First-principles data

L12 VNi3 | DFT-HSE06 | bulk modulus K 203 GPa
ZnY2GeO6 in R-3 | DFT-HSE06 | formation energy from the elements -2.64 eV atom⁻¹
Fe2CuAl3 in P4/mmm, under uniaxial strain of +1.5% in the [110] direction, other dimensions fixed | DFT-r2SCAN (remark: doubtful: the cells may be in different spin or electronic states, so their differences needn't come from the stated change) | average DOS within approximately ±0.2 eV of the Fermi level 0.700 states/eV per atom | electron spin polarization in an energy window around EF -59.82 % | largest atomic spin magnetic moment 1.945 Bohr magnetons | E_strain 13.72 meV atom⁻¹ | uniaxial stress σ (positive in tension) -4.848 GPa
NaSrZnBi in F-43m | DFT-r2SCAN | volume per atom 29.7 A^3/atom
ZrMo2O8 in Pmn21, +2% uniaxial strain along [010] | r2SCAN+D3(BJ)-ATM | E_strain 0.953 meV atom⁻¹ | uniaxial stress σ (positive in tension) 0.838 GPa
B2CO in I-42d | DFT-r2SCAN | computed bandgap energy 3.47 eV
thortveitite (Sc2Si2O7) in C2/m | r2SCAN+rVV10 | formation energy from the elements -3.50 eV atom⁻¹
InCl in Cmcm, (001) biaxial strain, ε = -0.75% | DFT-PBEsol | lowest q = 0 optical phonon frequency ν_opt (minus sign if imaginary) 24.52 cm⁻¹